DFT results

Mg4AuCu (space group #97), neutral Au on the Mg site, calculated in a cell of 48 atoms
functional: DFT (r2SCAN)
density of states within about 0.4 eV of the Fermi level: 0.339 states/eV per atom

RbCuCl3 (space group C2/c)
functional: DFT (PBEsol)
lattice constant a: 11.96 Å
lattice constant b: 6.844 Å
lattice constant c: 12.28 Å